dissociative electron attachment to gas-phase GeCl$_{3}$(OSiH$_{3}$) producing GeCl$_{3}$⁻ and SiH$_{3}$O
functional: B2GP-PLYP-D3(BJ)//ωB97X-D3(BJ)
remark: not checked against measurements
thermochemical onset at 0 K: 0.64 eV

non-crystalline Ta$_{2}$O$_{5}$ with 4.7 surface OH groups per square nanometer, reaction MoCl5 → MoCl4* + Cl* at a full inhibitor layer of ethanol (bound by EtOH + OH* → C2H5O* + H2O; 4.7 per nm²), less one molecule per cell,, supercell area of 1.27 nm²
functional: rev-vdW-DF2//r2SCAN+rVV10
remark: not checked against measurements; one patch of a glass that a learned potential made; other bonds change too; the slab has a lower form
E(adsorbed products) − E(separated reactants): -0.07 eV

reaction Mo((CH3)3CN)2(N(CH3)2)2* → Mo((CH3)3CN)2(CH3NCH2)(N(CH3)2)* + H* on Mo(110) precovered with 1.7 N(CH3)2 per nm², A = 1.75 nm²
functional: rev-vdW-DF2
C-H bond length in the transition state (breaking bond): 1.56 angstrom
magnitude of the imaginary vibrational wavenumber at the saddle point, slab kept rigid: 983 1/cm
net Bader charge on the adsorbate in the activated complex: -1.93 e
zero-point energy contribution to the forward activation barrier: -0.15 eV

OH- and H-passivated Si(100)-2×1 (one of each per dimer, OH lining one side of the row and H the other), C atom (in a molecule with no bond to the surface; bonded to 2 O and C) of intact adsorbed acetic acid, surface coverage 0.85 nm⁻²
functional: r2SCAN on r2SCAN+rVV10 geometries
remark: at best metastable, as a reacted form is lower
net Bader charge of the carbon atom in the ground state: 1.64 e

benzotriazole adsorbed on bare Ru(0001), undissociated, 0.99 molecules/nm²
functional: rev-vdW-DF2
remark: the same calculation in r2SCAN+rVV10 missed its lab check
adsorption energy, defined as E(adsorbate/surface) − E(surface) − E(free adsorbate): -2.79 eV

HCl-covered rutile SnO$_{2}$(110) (1.6 HCl/nm², initially bare), cell area 1.29 nm²
functional: r2SCAN+rVV10
remark: from a provisional projection; sensitive to the slab's thickness
average Cl–Sn ICOHP of added Cl bonded to 1 Sn: -5.11 eV
⟨ICOBI⟩(Cl–Sn), added Cl, CN_Sn = 1: 0.68

amorphous SiO2 of ordinary density, built by bond switching, one CO2 molecule, at one cell's bottleneck, in a ring of 7 Si and 7 O atoms, centred 2.04 Å from the nearest atom of the undisturbed glass, closest contact C to O 2.38 Å, at the transition state
functional: r2SCAN+rVV10
remark: the glass is a bond-switching model
7th highest harmonic frequency of the guest (host atoms fixed): 150 1/cm
8th highest harmonic frequency of the guest (host atoms fixed): 120 1/cm

pristine tungsten (110) substrate, surface W atom (bonded to H and 10 W, and to N and C of the adsorbate; 0.1 Å above the adsorbate-free surface's top heavy atom) beside reacted Mo(NMe2)4 (split into C8H22MoN4 (on W) and 2 × H (on W)), surface coverage 0.88 nm⁻²
functional: RPBE ΔSCF on r2SCAN+rVV10 geometries
remark: its lab check passed, but had no case like this; other products may be lower
W 4f7/2 core-level binding energy relative to E$_{F}$ (calibrated against one experimental peak): 31.66 eV
W 4f7/2 binding energy shift relative to the substrate peak: 0.27 eV